Calculated properties

At the r²SCAN level, the point defect Mo(Al) in alpha-alumina (net spin 0 μB at charge +3 and 1 μB at charge +2) (remark: such values missed their lab check) shows a full width at half maximum of the emission band at 0 K for electron capture at charge +3 of 0.69 eV.
At the HISS level, the C(i)–Mg(Si) center in 4H-silicon carbide (on the quasi-cubic site of Si, net spin 1 μB at charge +1 and 0 μB at charge 0, in a metastable form at charge +1) (remark: such values missed their lab check) shows a full width at half maximum of the emission band at 0 K for electron capture at charge +1 of 0.45 eV.
At the HISS level, C on O's site next to La on Hf's site in monoclinic HfO2 (space group P21/c) (on the O site with 3 Hf neighbours at a mean 2.08 Å, net spin 1 μB at charge +2 and 2 μB at charge +1, in a metastable form at charge +1) (remark: it has rearranged away from the named sites; one charge is never the lowest (negative U); such values missed their lab check) shows a full width at half maximum of the emission band at 0 K for electron capture at charge +2 of 0.51 eV.
At the DD-r2SCAN level, N on O's site in HfZrO4 (space group Pc) (on the O site with 2 Hf + 2 Zr neighbours at a mean 2.19 Å, net spin 1 μB at charge +4 and 0 μB at charge +3) (remark: it has rearranged away from the named sites; one charge is never the lowest (negative U); such values missed their lab check) shows a full width at half maximum of the emission band at 0 K for electron capture at charge +4 of 0.59 eV.